Simulation summary

[r2SCAN on r2SCAN+rVV10 geometries] free-standing (110) slab of polar orthorhombic (Pca21) Hf0.5Zr0.5O2 with 8 cation layers, polar axis c, Hf and Zr in alternate planes, with 1 × (O replaced by NH) on each face per 37 Å² cell (remark: not checked against measurements): specific surface energy (mean of both faces, relative to the crystal and free NH3 and H2O at 0 K) = 2.24 J/m^2, excess energy over the bulk monoclinic (P21/c) polymorph and free NH3 and H2O molecules at 0 K = 698.6 meV per cation, parent bulk phase energy with the monoclinic (P21/c) bulk set to zero = 55.3 meV per cation, E_sub per O replaced by NH (referenced to the clean slab, NH3 consumed, H2O formed, negative if favored) = 1.189 eV
[r2SCAN on r2SCAN+rVV10 geometries] substrate-free ZrO2 film 8 cation layers thick, cut parallel to the (-101) plane of the monoclinic P21/c crystal, with 1 HF taken up on each face per 35 Å² cell (remark: not checked against measurements): specific surface energy (mean of both faces, relative to the crystal and free HF at 0 K) = 0.36 J/m^2, E − E_ref (ref.: bulk monoclinic P21/c with isolated HF at 0 K) = 99.7 meV per cation, E_ads per HF on the clean slab (negative if exothermic) = -2.438 eV